At the HSE06 with spin-orbit coupling where it matters, at 300 K level, Cu2BeSiSe4 in I-4 shows a HSE06 hole DOS mass of 0.59 m0.
At the r2SCAN level, InZr in P4/mmm shows a mean atomic volume of 22 Å³/atom.
Experimentally, Ni2Zn3Ge (Fd-3m) has a density of 7.96 g/cm³ (Ni2SiZn3 type, X-ray density, X-ray diffraction). At the r²SCAN+rVV10 level, Ni2Zn3Ge in Fd-3m shows a crystal density of 8.34 g/cc, a formation energy ΔE_cp relative to the most competing phases of 13 meV per atom, an E_coh per atom of 3.38 eV atom⁻¹ and a total density of states (TDOS) at E_F of 0.31 per eV per atom.
According to r²SCAN+rVV10, Ir2CaB2 in Fddd has a crystal density of 10.18 g/cc, a formation energy ΔE_cp relative to the most competing phases of -91 meV per atom, an E_coh per atom of 6.72 eV atom⁻¹ and a total density of states (TDOS) at E_F of 0.14 per eV per atom.
According to HSE06, Ta4Ca3O12F2 in R-3m has a theoretical VBM–CBM gap of 5.1 eV.
According to HSE06, TiRb2Si3O9 in P63/m has a net spin moment of 0.0 Bohr magnetons per atom.
According to r2SCAN, Tl3Hf4C2 in P-6m2 has a mean atomic volume of 19 Å³/atom.
According to RPBE, the (101) CoCaSi surface in Pnma has a RPBE molecular adsorption energy of N2 of -0.99 eV.
According to r2SCAN, RhAlF6 in P21/c has a mean atomic volume of 11 Å³/atom.
According to r2SCAN, the (150) CoSmGe2 surface in Cmcm has a surface energy per unit area of 1.0 J m-2.
At the r²SCAN+U+rVV10 level, Cu4O5 in C2 shows a crystal density of 6.16 g/cc and a formation energy ΔE_cp relative to the most competing phases of 82 meV per atom.
At the r2SCAN level, Re5WSc3 in R-3m shows a mean atomic volume of 17 Å³/atom.